Simulation summary

When Ga4InP2As3 [R3m] (+2.4% biaxial strain in the (0001) plane, other dimensions held) is calculated with MACE-MPA-0 (machine-learned potential), the frequency of the lowest Γ-point optical mode (negative values denote imaginary frequencies) is 40.18 cm⁻¹.

When ZrAgZn [P-6m2] is calculated with SevenNet-0 (machine-learned potential), the frequency of the lowest Γ-point optical mode (negative values denote imaginary frequencies) is 62.22 cm⁻¹.

When Ga4BAs5 [I-4m2] (+1% uniaxial strain along [100]) is calculated with PBEsol, the frequency of the lowest Γ-point optical mode (negative values denote imaginary frequencies) is 59.32 cm⁻¹.

When Rh5Ta3 [Cmmm] (-1.6% biaxial strain in the (001) plane) is calculated with PBEsol, the frequency of the lowest Γ-point optical mode (negative values denote imaginary frequencies) is 95.08 cm⁻¹.